Computed values

| Compound | Space group | System | Method | Remark | Result |
|---|---|---|---|---|---|
| gas-phase dissociative ionization e⁻ + MoO2Cl(OiPr) → MoOCl(OiPr) + O⁺ + 2 e⁻ | - | - | ωB97M-V//ωB97X-D3(BJ) | not checked against measurements | thermochemical threshold energy at 0 K 19.84 eV |
| gaseous GeMe(NH2) | - | name: amido(methyl)germanium | binary-encounter-Bethe (BEB) theory on Hartree-Fock orbitals with an ωB97M-V threshold | not checked against measurements | total electron-impact ionization cross section at 70 eV 9.33 Å²; total electron-impact ionization cross section at 100 eV 8.86 Å²; total electron-impact ionization cross section at 200 eV 6.79 Å²; total electron-impact ionization cross section at 500 eV 3.88 Å²; total electron-impact ionization cross section at 1000 eV 2.32 Å² |
| Y:ZrO2, monoclinic P21/c, with Y on 6.25% of cation sites, compensating V_O on 1.56% and uncompensated V_O on 3.12% of O sites | - | relaxed lattice parameters and positions (zero stress), one Zr30Y2O61 SQS, no configurational averaging | HSE06 on r²SCAN+rVV10 geometries | not checked against measurements | energy relative to the polar Pca21 phase -44.3 meV per formula unit |
| bare tungsten(110) | - | reaction Mo(cht)(CO)3 → Mo(cht)(CO)2* + CO* (Mo(cht)(CO)3 = tricarbonyl(cycloheptatriene)molybdenum) at a full inhibitor layer of 3-hexyne (bound by hexyne → C6H9* + ½ H2; 3.4 per nm²), 1.48 nm² supercell, gas pressure 10 Pa | transition-state theory on optB88-vdW//r²SCAN+rVV10 | not checked against measurements; a product has no bond to the surface, and might desorb; an unconfirmed saddle; with estimated vibrations | log10 of the reverse rate constant in s⁻¹ (250 °C) 11.6 |
| gas-phase DI channel e⁻ + MgHCl → 2e⁻ + MgH⁺ + Cl | - | - | B2GP-PLYP-D3(BJ)//ωB97X-D3(BJ) | not checked against measurements | thermochemical threshold energy at 0 K 11.80 eV |
| H2 on CO-precovered Mo(110) (12.5 CO/nm²) | - | surface cell area 1.12 nm² | rev-vdW-DF2 | - | H-H bond length within the adsorbate 0.75 Å |
| fluorinated monoclinic HfO2(-111), with 18.3 F per nm² | - | O atom (bonded to C, and to Hf of the surface) of intact adsorbed Mo(CO)6, coverage 0.76 per nm² | r²SCAN+rVV10 | the surface is metastable, as it has a lower form; a bond of the surface opens | bond length O-C 1.16 Å; bond length O-Hf (to the surface) 2.44 Å; height above the adsorbate-free surface's top heavy atom 0.2 Å |
| Σ7 (321)[-111] symmetric tilt grain boundary in fcc Ag | - | - | PBEsol + Landauer transport | the same calculation in r2SCAN missed its lab check | specific resistance 0.186 fΩ m²; mean electron reflection probability 14.1 %; Landauer conductance per area 0.7568 ×10¹⁵ S/m² |
| amorphous InGaZnO4 cooled from the melt at 270 K/ps | - | O atom (bonded to 1 In, 1 Ga and 1 Zn; to 2 In, 1 Ga and 1 Zn without the defect; 2.84 Å from the defect) at an O vacancy holding two H (charge 0; as two H on metals; the missing O was bonded to 2 Ga and 1 Zn; nearest metals Zn at 1.8 Å, Ga at 2.0 Å, Ga at 2.2 Å, In at 3.6 Å and Zn at 3.7 Å) | LAK on r²SCAN geometries | such values missed their lab check; a learned potential made the glass; includes a lasting rearrangement of the glass | quadrupole coupling C_Q of ¹⁷O 4.40 MHz |
| F⁻-induced Si–C bond scission in Si(CH3)2(OH)–CH3 (low-k SiCOH cluster model) in aqueous solution | - | direct mechanism with no adduct intermediate, 3 additional explicit waters, etchant concentration 1 mol/L | r²SCAN-D4/SMD//B3LYP-D4 | this method missed its lab check | Gibbs energy of the reactant complex relative to the separated reactants (25 °C) 21.2 kJ/mol; Gibbs energy of the transition state relative to the separated reactants (Si-F forms, Si-C breaks and H transfer, 25 °C) 162.7 kJ/mol; Gibbs energy of the product complex relative to the separated reactants (25 °C) -66.2 kJ/mol |
| metal-insulator-metal stack (monoclinic HfO2(001), TaN(001) electrodes) | - | O atom (bonded to 2 Hf at 1.98 to 2.19 Å and 1 Ta at 2.09 Å; 3.0 Å from the defect's centre; 2.0 Å into the monoclinic HfO2(001) from the electrode's outer plane) at O on N's site (in the electrode's outer plane) in a stack | LAK ΔSCF on r²SCAN geometries | atoms' shifts narrowly missed their lab check; one small model of the interface; the stack has a lower, rebuilt form; the shift's zero is unsure by a few tenths of an eV | core-level O 1s binding-energy shift (relative to the mean line 3 to 5.5 Å from the metal in the monoclinic HfO2(001) without the defect) -0.22 eV |
| 4H-SiC | P6_3mc | interstitial iron atom (Fe_i), 4H polytype, charge +1, spin 3/2, about C3v symmetry, nucleus: Si with 4 C at 1.86 to 1.88 Å, 3.93 Å from the atom with the most spin, mean of 3 alike | DD-PBE0 on HSE06 geometries | - | net spin on the atom (in its Voronoi cell) 0.016 electrons |
| NiSi | Pnma | free-standing 0.84 nm thick (001) film, 12 atomic layers, both faces Si-terminated and cut 0.59 Å above the next Ni layer, with 5.9 H atoms/nm² adsorbed in an ordered layer on the top face, 300 K, current along [010] | RPBE on rescaled r²SCAN geometries | not checked against measurements; for the clean film: a slightly lower magnetic state may exist | ratio to the clean film's ballistic conductance (along the same crystal direction) 0.850 |
| 5-atom Cu nucleus on a Pt(111) substrate | - | lowest-energy structure found, unreacted with the surface | RPBE | the same calculation in r2SCAN+rVV10 missed its lab check | binding energy per atom against isolated adatoms (positive if bound) 0.15 eV; energy to detach one atom as an isolated adatom 0.27 eV; energy per atom relative to the bulk metal 0.10 eV; binding energy per atom against free atoms (positive if bound) 2.94 eV; energy to split into adsorbed clusters of 3 and 2 atoms 0.40 eV |
| bare Ru(0001) | - | reaction [C5H14NSi]* + HfCl4 → Cl* + [C5H14NSi]HfCl3* at a full inhibitor layer of (dimethylamino)trimethylsilane (bound by SiMe3(NMe2) → SiC5H14N* + ½ H2; 1.9 per nm²), 1.57 nm² cell | r²SCAN+rVV10 | - | Bader charge of the reacting Ru atom at the transition state 0.06 e; Bader charge of the reacting N atom at the transition state -1.45 e; Bader charge of the reacting Hf atom at the transition state 2.37 e; Bader charge of the reacting Cl atom at the transition state -0.63 e |
| tBuCOOH adsorbed on TiN(111), with a full layer of O in the places of the next N | - | molecular adsorption, coverage 1.08 nm⁻² | vdW-DF2 | an idealized termination; at best metastable, as a reacted form is lower in r2SCAN+rVV10; a bond of the surface opens | shortest bond from adsorbate O to surface Ti 2.04 Å |